Calculated properties

| compound | symmetry | method | bulk modulus [GPa] |
|---|---|---|---|
| Sr3YO4 | Pm-3m, #221 | DFT (r2SCAN) | 110 |
| CuZnAuI4 | I-4, #82 | r²SCAN+rVV10 | 25 |